DFT results

- α-cristobalite SiO2(101) with 4.9 single silanols per nm², reaction O-H* + SiCl4 + NH3 → O-SiCl3* + NH3·HCl (first ligand exchange), 1.63 nm² cell: HSE06-D3(BJ)//r2SCAN+rVV10 computed pre-reaction bandgap of the thin slab with surface states included 7.75 eV, E_HOMO − E_vac of the slab before the reaction step -9.19 eV, E_LUMO − E_vac of the slab before reaction -1.44 eV
- β-Si3N4(0001) with 6.0 NH2 and 6.0 NH per nm², reaction N-SiH2(NHtBu)* + H → N-SiH2* + tBuNH2 (ligand's removal by a hydrogen atom; following N-H* + SiH2(NHtBu)2 → N-SiH2(NHtBu)* + tBuNH2; the grafted Si is bonded to one NH of the surface), 1.50 nm² cell: HSE06-D3(BJ)//r2SCAN+rVV10 computed pre-reaction bandgap of the thin slab with surface states included 4.18 eV, E_HOMO − E_vac of the slab before the reaction step -4.97 eV, E_LUMO − E_vac of the slab before reaction -0.79 eV
- germanium (100) surface in the 2×1 reconstruction with one hydrogen atom at each end of every dimer, etch step Br2(g) → Br (held as an anion, near the surface but with no covalent bond to it) + Br (on a further Ge and a further Ge), with the surface's Ge-Ge parted (the first reaction of Br2 near the Ge-Ge back bond of (*Ge)2GeBr2; once the site has reacted with 1 HBr), 1.28 nm² cell: HSE06-D3(BJ)//r2SCAN+rVV10 (remark: its k-points omit Γ, so the gap may be too wide) computed pre-reaction bandgap of the thin slab with surface states 1.85 eV, E_HOMO − E_vac of the slab before reaction -5.42 eV, vacuum-aligned LUMO level of the starting slab -3.57 eV, computed electronic gap of the thin slab model at the TS geometry, counting surface states 1.47 eV, computed gap between the highest occupied and lowest unoccupied levels of the thin slab with adsorbed products, including surface states 1.70 eV